Computed values

crystal; case; method; remark; result
the reaction H2* → 2 H* on Rh(111) precovered with 11.9 F per nm²; 1.01 nm² cell; RPBE//rev-vdW-DF2; "the saddle has no imaginary mode on a rigid slab; the saddle is mainly another motion than the bond's breaking; the top lies below the separated reactants or products"; "forward activation barrier from the adsorbed reactant 0.80 eV; Ea,rev (from separately adsorbed products) -0.01 eV; saddle-point energy with respect to the gaseous reactant 0.85 eV; transition-state destabilisation relative to the clean surface, both energies referenced to the gas (positive = less stable) 1.04 eV"
the reaction HCOOH* → HCO* + OH* on Ru(10-15) precovered with 8.9 O per nm²; 1.35 nm² cell; r2SCAN+rVV10//rev-vdW-DF2; "the same calculation in rev-vdW-DF2 missed its lab check on clean surfaces' barriers; the barrier may be too high, as the path starts above the reactants' lowest state; the layer rearranges into a higher form than its reference, and a lower one may exist; the search may have missed a lower arrangement of the layer"; "forward activation barrier from the adsorbed reactant 1.33 eV; transition-state destabilisation relative to the clean surface, both energies referenced to the gas (positive = less stable) 1.26 eV"
Ir(acac)(CO)2* → Ir(CO)2* + acac* step on Ir(211) with 6.6 CH3 per 100 Å² preadsorbed; 1.82 nm² cell, acac: acetylacetonate; optB88-vdW//rev-vdW-DF2; the same calculation in rev-vdW-DF2 missed its lab check on clean surfaces' barriers; "forward activation barrier from the adsorbed reactant 0.16 eV; saddle-point energy with respect to the gaseous reactant -1.30 eV; transition-state destabilisation relative to the clean surface, both energies referenced to the gas (positive = less stable) 2.90 eV"
MoO2I2* dissociation to MoOI2* + O* on B/Mo(321) with 16.2 B atoms/nm²; simulation cell of 1.11 nm² in the surface plane; r2SCAN+rVV10//rev-vdW-DF2; "the same calculation in rev-vdW-DF2 missed its lab check on clean surfaces' barriers; it may split as it lands; the saddle has no imaginary mode on a rigid slab; the surface itself rearranges; the search may have missed a lower arrangement of the layer"; forward activation barrier from the adsorbed reactant 1.05 eV